Calculated properties

compound; space group; case; method; surface energy [J/m2]
WNiP2; P63/mmc; (0001) surface, no spin; r2SCAN; 1.9
LaBa4O5(100) surface; No. 79; -; r2SCAN; 0.5